Calculated properties

| crystal | symmetry | system | theory | remark | result |
|---|---|---|---|---|---|
| Ge4ScTi(010) slab | No. 38 | 9.3 Å thick layer | HSE06 | doubtful: it includes the strain energy of another functional's geometry | surface energy per unit area 1.62 J/m^2 |
| chalcopyrite cadmium tin arsenide | - | substitutional silicon on the tin site, sublattice concentration 1/10 | r²SCAN | - | calculated energy gap between occupied and unoccupied states 0.022 eV |